crystal & case & functional & remark & E_B(Ti 2p3/2) (E_F = 0, calibrated to one experimental line) [eV] \\
\hline
TiSi2(001) (Strukturbericht C54, clean surface) & surface Ti atom (bonded to 8 Si, and to Cl of the adsorbate; level with the adsorbate-free surface's top heavy atom; one of 3 alike) beside reacted SiHCl3 (split into Cl2HSi (on Si and Ti) and Cl (on Ti)), coverage 0.64 per nm² & RPBE ΔSCF on r2SCAN+rVV10 geometries & its lab check passed, but had no case like this; the thin slab distorts; the surface is metastable, as it has a lower form; its calibration, in a metal, may not carry over; other products may be lower & 453.92 \\